Simulation summary

| formula | symmetry | case | theory | remark | result |
|---|---|---|---|---|---|
| Ga1 Ni1 Pd1 Sc1 (1 1 0) | F4̄3m, no. 216 | film thickness 10.9 Å | hybrid DFT (HSE06) | - | E_vac − EF 3.91 eV |
| Ag1 Ga1 La1 Sc1 (1 1 0) | F4̄3m, no. 216 | film thickness 12.6 Å | hybrid DFT (HSE06) | - | calculated electronic band gap 0.00 eV |
| C2 N4 Nb3 Zr3 | P4mm, no. 99 | - | DFT-PBEsol | - | electronic density of states near the Fermi level (within about 0.4 eV) 0.350 states/eV per atom |
| Ca1 Sn1 Zn1 | F4̄3m, no. 216 | neutral antisite calcium on the tin sublattice (CaSn), 24-atom supercell | mTASK | - | electronic density of states near the Fermi level (within about 0.4 eV) 0.248 states/eV per atom |
| Ta2MoN3 | Pmc21 | - | DFT (r2SCAN) | - | unit cell dimension a 2.892 Å; lattice parameter b 8.934 Å; unit cell dimension c 5.200 Å |
| Hf1 Mg1 O6 Y2 (0 1 0) | P2₁/c, no. 14 | film thickness 8.5 Å | HISS | - | E_vac − E_CBM 2.11 eV |
| chalcopyrite silver thiogallate | I4̄2d, no. 122 | germanium substituting for silver (GeAg), on 1 of 8 sublattice sites | N12 | doubtful: it includes the strain energy of another functional's geometry | energy of substitution 2.06 eV |
| As1 Cr1 Se1 | Pca2₁, no. 29 | - | MN12-SX | - | calculated max. energy gap near EF 1.527 eV; calculated E_LUMO − E_HOMO 1.527 eV; maximum atom-resolved spin moment 3.327 μ_B |
| As1 N1 Ti2 (112̄0) | R3m, no. 160 | film thickness 4.7 Å | DFT (r2SCAN) | - | E_vac − E_CBM 4.13 eV |
| ordered Zn₀.₅Cd₀.₅GePAs | C2, no. 5 | - | hybrid DFT (HSE06) | - | calculated electronic band gap 1.33 eV |
| Sc2TiGa9 | P4/mmm | Si substituting for Ga (site 4 of 4), 1 in 18 | DFT (r2SCAN) | - | electronic density of states near the Fermi level (within about 0.4 eV) 0.400 states/eV per atom |
| Ba2AuSb | P4/mmm | - | hybrid DFT (HSE06) | - | electronic density of states near the Fermi level (within about 0.4 eV) 0.264 states/eV per atom |
| Nb7 Pt1 | R3̄m, no. 166 | neutral niobium vacancy defect (VNb) (site 3 of 3), 32-atom supercell | N12 | - | electronic density of states near the Fermi level (within about 0.4 eV) 0.960 states/eV per atom |
| Al5 Ni2 Ta1 Ti2 (1 0 0) | P4/mbm, no. 127 | film thickness 4.3 Å | DFT-PBEsol | - | electronic density of states near the Fermi level (within about 0.2 eV) 0.903 states/eV per atom |
| Ti4FeZn | P4/mmm | neutral Ti vacancy (13-fold site), 24-atom cell, from the pure elements | DFT-PBEsol | - | E_form 3.53 eV |
| corundum-type gallium(III) oxide | - | hydrogen substituting for oxygen (HO), on 1 of 24 sublattice sites | r²SCAN+rVV10 | - | energy of substitution 6.18 eV |
| MgTi3Co4 | R-3m | neutral Ti vacancy (8-fold site), 32-atom cell | DFT (r2SCAN) | doubtful | electronic density of states near the Fermi level (within about 0.4 eV) 0.483 states/eV per atom; spin polarization P close to the Fermi level 32.30 %; net spin magnetization integrated over the cell 4.958 μ_B; maximum atom-resolved spin moment 0.986 μ_B |
| Mg3 Zr4 | P6₃/m, no. 176 | - | EAM (force field) | - | elastic constant C44 28.57 GPa; Hill-averaged Poisson ratio 0.347; longitudinal sound speed in the polycrystalline material 5.399 km/s; transverse elastic wave velocity in the polycrystal 2.615 km/s; Debye temperature ΘD from the average sound velocity 312.0 K |
| As1 S2 Y3 (101̄0) | P3̄m1, no. 164 | film thickness 3.4 Å | vdW-DF2 | doubtful | electronic density of states near the Fermi level (within about 0.2 eV) 0.136 states/eV per atom |
| Ca2 Pd3 Pt1 Si4 | P4̄m2, no. 115 | - | DFT (r2SCAN) | - | electronic density of states near the Fermi level (within about 0.4 eV) 0.432 states/eV per atom |
| ordered CoGa₀.₂Al₀.₈ (1 1 0) | P4/mmm, no. 123 | film thickness 8.0 Å | DFT-PBEsol | - | E_vac − EF 4.96 eV |
| C4 Mo1 Ti2 V1 (112̄0) | R3m, no. 160 | film thickness 6.0 Å | hybrid DFT (HSE06) | doubtful: it includes the strain energy of another functional's geometry | γ_surf 3.23 J/m² |
| Mg3 O4 V1 | Pm3̄m, no. 221 | - | DD-RSH-CAM | - | calculated max. energy gap near EF 4.079 eV; calculated E_LUMO − E_HOMO 4.079 eV; maximum atom-resolved spin moment 2.675 μ_B |
| copper zinc tin sulfide | I4̄2m, no. 121 | arsenic substituting for tin (AsSn), on 1 of 4 sublattice sites | r²SCAN+SOC | doubtful: it includes the strain energy of another functional's geometry | energy of substitution 1.69 eV |
| ordered Ga₀.₅Al₀.₅As₀.₅Sb₀.₅ (1 0 0) | Pmm2, no. 25 | film thickness 18.8 Å | DFT (r2SCAN) | - | E_vac − E_CBM 4.04 eV |
| Ba1 Ge2 Sn2 | I4/mmm, no. 139 | cesium substituting for barium (CsBa), on 1 of 5 sublattice sites | hybrid DFT (HSE06) | - | energy of substitution 1.34 eV |
| ordered LaP₀.₈Sb₀.₂ | C2/m, no. 12 | neutral phosphorus vacancy defect (VP) (site 1 of 2), 30-atom supercell | hybrid DFT (HSE06) | - | electronic density of states near the Fermi level (within about 0.4 eV) 0.246 states/eV per atom |
| Ge1 Mg1 Sr1 (1 0 0) | Pnma, no. 62 | film thickness 11.6 Å | HISS | doubtful: it includes the strain energy of another functional's geometry | γ_surf 1.16 J/m² |
| BaMg2AuSi | I4mm | (100) surface, 9.1 Å film | DFT (r2SCAN) | - | avg. NN distance rNN 2.773 Å; film thickness measured between the outermost atomic centers 6.883 Å; smallest interatomic separation 2.472 Å |
| Ir1 La1 O4 | P2₁/c, no. 14 | ruthenium substituting for iridium (RuIr), on 1 of 4 sublattice sites | DFT-PBEsol | doubtful | energy of substitution -0.93 eV |
| ordered Cd₀.₂Zn₀.₈S (1 0 0) | Imm2, no. 44 | film thickness 5.8 Å | hybrid DFT (HSE06) | - | avg. NN distance rNN 2.309 Å; film thickness measured between the outermost atomic centers 4.327 Å; smallest interatomic separation 2.263 Å |
| V4Cr3Ir | P4/mmm | Hf substituting for V, 1 in 16 | DFT-PBEsol | - | energy of substitution 0.87 eV |